Computed values

At the phonons at Γ and the response to a field (r2SCAN) level, AlZnON (Pmc2₁, No. 26) shows a static relative permittivity supplied to AMSET of 9.1 and an effective phonon energy for polar optical scattering of 71 meV.

According to phonons at Γ and the response to a field (r2SCAN), CaYO₄B (Pnma, No. 62) has a static relative permittivity supplied to AMSET of 10.1 and an effective phonon energy for polar optical scattering of 63 meV.